DFT results

Task: estimate the PBEsol result for the (10-10) surface plane of trigonal Ti2NbN3 (space group P-3m1) (10.4 Å film).
Answer: density of states within about 0.2 eV of the Fermi level 0.444 states/eV per atom

Task: estimate the PBE result for tetragonal CoNiIn2 (space group P4/mmm).
Answer: density of states within about 0.2 eV of the Fermi level 0.536 states/eV per atom, mean Fermi velocity 4.784 10⁵ m/s, spin polarisation near the Fermi level -4.51 % and largest spin moment on one atom 0.614 μB

Q: What does PBE give for the (001) surface plane of cubic ZrGe (space group Fm-3m) (10.8 Å film)?
A: The density of states within about 0.2 eV of the Fermi level is 0.228 states/eV per atom.

Task: estimate the PBE+D4 result for the (110) surface plane of cubic CuGaAl (space group F-43m) (12.2 Å film) (remark: doubtful).
Answer: density of states within about 0.2 eV of the Fermi level 0.324 states/eV per atom

Task: estimate the LDA result for a nanosheet of CdI2-type FeBr2 (space group P-3m1) (1 layer).
Answer: density of states within about 0.2 eV of the Fermi level 1.004 states/eV per atom, spin polarisation near the Fermi level -100 % and largest spin moment on one atom 3.340 μB

Q: What does revPBE give for the (111) surface plane of L12-ordered Fe3Pt (8.6 Å film)?
A: The density of states within about 0.2 eV of the Fermi level is 1.202 states/eV per atom, the spin polarisation near the Fermi level is -78.65 % and the largest spin moment on one atom is 2.871 μB.

Q: What does LDA give for MnBiInTe4 (space group R3m)?
A: The density of states within about 0.2 eV of the Fermi level is 0.399 states/eV per atom, the spin polarisation near the Fermi level is 11.81 % and the largest spin moment on one atom is 4.454 μB.

Q: What does PBE give for the (10-10) surface plane of trigonal CoCuSn2 (space group P-3m1) (10.3 Å film)?
A: The density of states within about 0.2 eV of the Fermi level is 0.723 states/eV per atom.

Task: estimate the r2SCAN result for the (11-20) surface plane of rhombohedral TiAl4 (space group R-3m) (4.4 Å film).
Answer: density of states within about 0.2 eV of the Fermi level 0.632 states/eV per atom

Q: What does PBEsol give for the (11-20) surface of W2CSi (space group P-6m2) (10.4 Å film)?
A: The density of states within about 0.2 eV of the Fermi level is 0.461 states/eV per atom.

Task: estimate the r2SCAN result for the (010) surface plane of orthorhombic Ba3Al2Si2 (space group Immm) (10.0 Å film).
Answer: density of states within about 0.2 eV of the Fermi level 0.629 states/eV per atom

Q: What does PBEsol give for the (10-10) surface plane of NiAs-type PtPb (7.5 Å film)?
A: The density of states within about 0.2 eV of the Fermi level is 0.642 states/eV per atom.

Q: What does r2SCAN give for VO2(R)?
A: The density of states within about 0.2 eV of the Fermi level is 0.781 states/eV per atom.

Task: estimate the r²SCAN+rVV10 result for the (001) surface of ZrRuP (space group Pnma) (7.3 Å film).
Answer: density of states within about 0.2 eV of the Fermi level 0.797 states/eV per atom

Task: estimate the PBE result for the (110) surface plane of tetragonal NbW2CrP2 (space group P4mm) (6.8 Å film) (remark: doubtful).
Answer: density of states within about 0.2 eV of the Fermi level 0.619 states/eV per atom

Q: What does r2SCAN give for the (100) surface plane of tetragonal HfSiTe (space group P4/nmm) (9.1 Å film)?
A: The density of states within about 0.2 eV of the Fermi level is 0.515 states/eV per atom.

Q: What does LDA give for the (110) surface plane of orthorhombic AuSn4 (space group Ccce) (11.4 Å film) (remark: doubtful)?
A: The density of states within about 0.2 eV of the Fermi level is 0.447 states/eV per atom.

Q: What does PBEsol give for the (100) surface plane of tetragonal Na3Sn (space group I4/mmm) (9.6 Å film)?
A: The density of states within about 0.2 eV of the Fermi level is 0.592 states/eV per atom.

Q: What does PBE give for the (111) surface of fluorite-type CoSi2 (space group Fm-3m) (12.4 Å film)?
A: The density of states within about 0.2 eV of the Fermi level is 0.540 states/eV per atom.

Task: estimate the PBEsol result for trigonal TaSiC2 (space group P3m1).
Answer: density of states within about 0.2 eV of the Fermi level 0.491 states/eV per atom and mean Fermi velocity 3.302 10⁵ m/s

Task: estimate the rev-vdW-DF2 result for the (0001) surface plane of trigonal Ir2ZnSi2 (space group P-3m1) (16.5 Å film).
Answer: density of states within about 0.2 eV of the Fermi level 0.355 states/eV per atom

Task: estimate the PBE result for the (100) surface plane of tetragonal InBi (space group P4/nmm) (12.2 Å film) (remark: doubtful).
Answer: density of states within about 0.2 eV of the Fermi level 0.500 states/eV per atom

Q: What does PBE give for the (110) surface plane of B2 RuAl (8.4 Å film)?
A: The density of states within about 0.2 eV of the Fermi level is 0.860 states/eV per atom.

Q: What does PBEsol give for HgSbTe2 (space group P-6m2) (remark: doubtful)?
A: The density of states within about 0.2 eV of the Fermi level is 0.675 states/eV per atom and the mean Fermi velocity is 4.822 10⁵ m/s.

Task: estimate the PBEsol result for Zr2Ti2NbN5 (space group C2/m).
Answer: density of states within about 0.2 eV of the Fermi level 0.383 states/eV per atom

Task: estimate the r²SCAN+SOC result for a (110) film of In2TeSe (about 9 Å thick ({100} on the underlying cubic axes)).
Answer: density of states within about 0.2 eV of the Fermi level 0.382 states/eV per atom

Task: estimate the LDA result for the (110) surface plane of cubic NiSiAs (space group F-43m) (7.9 Å film) (remark: doubtful).
Answer: density of states within about 0.2 eV of the Fermi level 0.372 states/eV per atom

Task: estimate the PBEsol result for trigonal InGaPSb (space group P3m1).
Answer: density of states within about 0.2 eV of the Fermi level 0.174 states/eV per atom and mean Fermi velocity 3.621 10⁵ m/s

Q: What does PBE give for the (010) surface plane of orthorhombic Ru2PAs (space group Pmc21) (19.5 Å film)?
A: The density of states within about 0.2 eV of the Fermi level is 0.546 states/eV per atom.

Q: What does PBE give for the (10-10) surface plane of rhombohedral Li2MgAg4Zn (space group R-3m) (6.6 Å film) (remark: doubtful)?
A: The density of states within about 0.2 eV of the Fermi level is 0.350 states/eV per atom.

Task: estimate the LDA result for the (001) surface plane of tetragonal Zr2N (space group P42/mnm) (4.9 Å film).
Answer: density of states within about 0.2 eV of the Fermi level 0.963 states/eV per atom

Task: estimate the PBE result for the (100) surface plane of tetragonal LuNi2B2C (space group I4/mmm) (3.5 Å film).
Answer: density of states within about 0.2 eV of the Fermi level 0.537 states/eV per atom